Within r2SCAN+rVV10, a gain peak (mostly the O-H stretch of weakly hydrogen-bonded OH bonded to Si; the higher in wavenumber of 2 such) in the infrared difference spectrum (after less before, reacting groups only, field normal to the surface, 20 cm-1 line width) of the step O-SiMe3* + AlCl3 → O-AlCl2* + SiMe3Cl (earlier: SiMe3(NMe2) binds at O-H and loses NMe2 as HNMe2) on α-cristobalite SiO2(101) with 4.9 single silanols per nm² (1.6 nm² cell) (remark: such values missed their lab check in r2SCAN+rVV10; the product may have lower forms) is found to have a harm. freq. of 3739 cm-1.